Computed values

derived from G₀W₀@r²SCAN run on zinc-blende Sn₀.₅Si₀.₅ finished: calculated band gap by G0W0 = 1.16 eV
derived from G₀W₀@r²SCAN run on Li₃LaSbP [P2/m, no. 10] finished: calculated band gap by G0W0 = 0.56 eV
derived from G₀W₀@r²SCAN run on NbTeI [R3m, no. 160] finished: calculated band gap by G0W0 = 1.01 eV